ZnSiGeO₅ (#15) | AK13 | mean electron effective mass 0.42 m_e
NaLiMgSe₂ (#119) | TM | mean electron effective mass 0.22 m_e
BePb₄SSe₄ (#160) | r2SCAN | mean electron effective mass 0.71 m_e
B₂NP (#115) | r2SCAN | mean electron effective mass 0.31 m_e
NaCl-type BaTe | BLYP | mean electron effective mass 0.37 m_e
PbHg₂ZnTeS₃ (#25) | PBEsol | mean electron effective mass 0.26 m_e
Ca₃HfZr₂N₆ (#12) | SOGGA (remark: doubtful) | mean electron effective mass 0.23 m_e
ScInGaN3 (P3m1) | PBEsol | mean electron effective mass 0.37 m_e
Cs₂RbNbSe₃Te (#8) | HSE06 | mean electron effective mass 1.13 m_e
InGa3S4 (Pm) | PBEsol (remark: doubtful) | mean electron effective mass 0.33 m_e
stannite-type Cu₂ZnSiS₄ | vdW-DF2 | mean electron effective mass 0.17 m_e
Sr₂CdPbS₄ (#10) | r2SCAN | mean electron effective mass 0.29 m_e